DFT results

* gas-phase reaction TeMe(NEtMe) → TeMe + NEtMe: PBE0-D3(BJ) Te-N distance to the leaving ligand in the reactant 2.025 Å, total Wiberg-Mayer bond order to the leaving ligand 0.90, relaxed force constant of the bond that breaks 240 N/m, Bader charge on the leaving ligand in the reactant -0.43 e, electronic dissociation energy to unrelaxed fragments 202 kJ/mol